Computed values

Task: estimate the DFT-r2SCAN result for the complex formed by a B substitutional on Si and H in an interstitial position (B(Si)–Hᵢ) in 4H-CSi [P6₃mc] (4H, q = 0, point group C3v).
Answer: H–C bond length at the defect (96-site supercell, single k-point) 1.091 Å, B–H bond length at the defect (96-site supercell, single k-point) 1.552 Å and total spin moment m_spin 0 μB